Simulation summary

In2PAs (space group R3m)
functional: vdW-DF-cx
ΔH_f: -0.17 eV per atom

SnGe4S2Se3 (space group R3m)
functional: r2SCAN+rVV10
ΔH_f: -0.26 eV per atom

YSc2GaN4 (space group P4mm)
functional: MACE-MPA-0 (machine-learned potential)
ΔH_f: -1.31 eV per atom

Mg2SnSiN4 (space group Pc)
functional: MACE-MPA-0 (machine-learned potential)
ΔH_f: -0.78 eV per atom

InGaAl4N6 (space group P3m1)
functional: PBE
ΔH_f: -0.94 eV per atom

HfZrGe2O8 (space group Pm)
functional: SCAN
remark: doubtful: it includes the strain energy of another functional's geometry
ΔH_f: -2.76 eV per atom

Hf2Se3Te (space group P-3m1)
functional: r²SCAN
remark: doubtful: it includes the strain energy of another functional's geometry
ΔH_f: -1.40 eV per atom

Ba2ZrTaO6 (space group P4/mmm)
functional: SevenNet-0 (machine-learned potential)
ΔH_f: -3.08 eV per atom

fct CoPt, moments aligned ferromagnetically
functional: PBEsol
remark: doubtful: it includes the strain energy of another functional's geometry
ΔH_f: -0.06 eV per atom

GaSc4N5 (space group R-3m)
functional: PBE
ΔH_f: -1.50 eV per atom

Al2Au (space group I4/mcm)
functional: MACE-MPA-0 (machine-learned potential)
ΔH_f: -0.19 eV per atom
experiment: Al2Au (Fm-3m): formation enthalpy -30.2 kcal/mol (298 K)

HfGeO4 (hafnium germanate) (space group P4/mmm)
functional: TPSS
remark: doubtful: it includes the strain energy of another functional's geometry
ΔH_f: -2.22 eV per atom

Sn3Ge2Pb (space group Imm2)
functional: PBE
remark: doubtful: it includes the strain energy of another functional's geometry
ΔH_f: 0.12 eV per atom

La4P2S3 (space group P-6m2)
functional: MACE-MPA-0 (machine-learned potential)
ΔH_f: -1.62 eV per atom

SnZnSe2 (space group I4/mcm)
functional: RPBE
ΔH_f: -0.04 eV per atom

TaMoO4 (space group Cmmm)
functional: revTPSS
remark: doubtful: it includes the strain energy of another functional's geometry
ΔH_f: -2.13 eV per atom

Mn6IrPt (space group P-6m2)
functional: PET-OMat-S (machine-learned potential)
ΔH_f: -0.20 eV per atom

CaZnAsI (space group Pmm2)
functional: PBEsol
ΔH_f: -0.71 eV per atom

In2TeSe (space group P3m1)
functional: r²SCAN
remark: doubtful: it includes the strain energy of another functional's geometry
ΔH_f: -0.56 eV per atom

Ta2NbWSe8 (space group P2/m)
functional: PBEsol
remark: doubtful: it includes the strain energy of another functional's geometry
ΔH_f: -0.52 eV per atom

Hg7Se2Te5 (space group R3m)
functional: PBE
ΔH_f: -0.16 eV per atom

MgF2 (magnesium difluoride) (space group Imma), relaxed from Imma
functional: r²SCAN
remark: doubtful: it includes the strain energy of another functional's geometry
ΔH_f: -3.66 eV per atom
experiment: MgF2 (P42/mnm): formation enthalpy -1121 kJ/mol

Sr2PdCdO4 (space group P4/mmm)
functional: LDA
ΔH_f: -1.89 eV per atom

4H-germanium carbide, initial space group P63mc, form 1
functional: revPBE
remark: doubtful: it includes the strain energy of another functional's geometry
ΔH_f: 0.50 eV per atom